Calculated properties

Task: estimate the HSE06 result for SiC (carborundum) (P3m1, no. 156) (uniaxial strain ε = -1.5% along [11-20]).
Answer: calculated smallest direct gap 3.784 eV, energy relative to the unstrained cell 3.696 meV/atom and uniaxial stress, positive in tension -7.754 GPa
Experimentally, unstrained SiC (3C, F-43m) has a smallest direct gap of 6.0 eV (298 K).

Q: What does LAK give for Cs₂HgPbS₄ (C2, no. 5)?
A: The hole mass (harmonic mean over directions) is 2.408 m_e.

Q: What does PBEsol give for In₄AlAs₄Sb (R3m, no. 160) (remark: without LO-TO splitting)?
A: The highest zone-center phonon frequency is 348 cm-1.

Q: What does r²SCAN+rVV10 give for Ca₄Ta₂O₉ (P6₃/m, no. 176)?
A: The volume is 13.7 Å³/atom.